Computed values

1. (100)-oriented Co2CSe surface in Pmn21, #31, slab thickness = 4.2 Å: PBE electron work function 4.96 eV
2. In3Te4 in R-3m, #166, ultrathin sheet, 2-layer-thick film: LDA electron work function 5.14 eV